Computed values

Q: What does r2SCAN+rVV10 give for the Sb3Te2(01-12) surface (R-3m, No. 166)?
A: The surface formation energy is 0.29 J/m^2.

Task: estimate the r2SCAN+rVV10 result for the Rb4HfS4(1 1 0) surface (I-42m, No. 121).
Answer: surface formation energy 0.24 J/m^2